{"compound": "amorphous InGaZnO4 (cooled at 270 K/ps)", "system": "O atom (bonded to 2 In, 1 Ga and 1 Zn; 3.64 Å from the defect) (the higher in coupling of 2 such) at interstitial H (charge -1; as a hydroxyl; nearest metals Zn at 2.5 Å, Ga at 2.8 Å, In at 2.9 Å, Zn at 3.0 Å and Ga at 3.1 Å)", "method": "r²SCAN", "remark": "such values missed their lab check; a learned potential made the glass; metals trap two of the electrons, and in HSE06 such forms are almost never as stable as charge +1; includes a lasting rearrangement of the glass", "nuclear quadrupole coupling constant C_Q of ¹⁷O [MHz]": 4.41, "ηQ": 0.19}